* hydroxylated α-Al2O3(0001), with 15.3 bridging OH per nm², F atom (in F5W; bonded to W; accepting an H bond from O; one of 4 alike) of the adsorbed product of the step O-H* + WF6 → O-WF5* + HF, coverage 0.73 per nm²: PBEsol ΔSCF on r2SCAN+rVV10 geometries (remark: not checked against measurements; the product may have lower forms) core-level F 1s binding-energy shift (relative to F bonded to W in gaseous WF6) -3.44 eV
* surface step CCHCHCHC* + O* → CCHCCHC* + OH* on the (111) face of nickel: harmonic transition-state theory on RPBE//rev-vdW-DF2 (remark: a much lower path may exist) log10 of the forward rate constant in s⁻¹ (200 °C, per site at unit coverages) -10.6, log10 of the forward rate constant in s⁻¹ (300 °C, per site at unit coverages) -6.5, log10 of the forward rate constant in s⁻¹ (400 °C, per site at unit coverages) -3.6, log10 of the backward rate constant in s⁻¹ (300 °C, per site at unit coverages) 4.4